Computed values

ZrHfS2Se2 (space group Cm), free-standing 2D crystal, 1-layer slab | rVV10 | electron affinity: 5.2 eV
K2TlVSe4 (potassium thallium vanadium selenide) (space group I-42m), (001) surface, 11.4 Å slab | HSE06 | electron affinity: 4.0 eV
BaIrAlO6 (space group P312), (11-20) surface, 10.1 Å film | PBEsol | electron affinity: 5.6 eV
AlGa2N2P (space group Imm2), (100) surface, 10.2 Å slab | PBEsol | electron affinity: 3.8 eV
low-cristobalite AlPO4 (space group C2221), (110) surface, 10.2 Å film | PBEsol | electron affinity: 3.0 eV
Cu2GeS2Se (space group Imm2), (010) surface, 16.8 Å film | GAM | electron affinity: 4.5 eV
TeAsCl, neutral Te vacancy in a sheet, 36-atom cell | r2SCAN (remark: doubtful) | electron affinity: 4.9 eV
Na4GaI5 (sodium gallium iodide) (space group C2/m), (100) surface, 6.6 Å slab | HSE06 | electron affinity: 2.3 eV
In2Sb2Se3Te3 (space group C2/m), free-standing 2D crystal, thickness of 2 layers | HSE12 | electron affinity: 4.6 eV
InRbPo (space group Cmcm), (110) surface, 8.9 Å slab | MS0 | electron affinity: 3.7 eV
AuRhO2 (gold rhodium oxide) (space group P63/mmc), (10-10) surface, 10.6 Å slab | HSE06 | electron affinity: 4.3 eV
barium chromate (space group I41/amd), (110) surface, 5.6 Å slab | PBEsol | electron affinity: 4.0 eV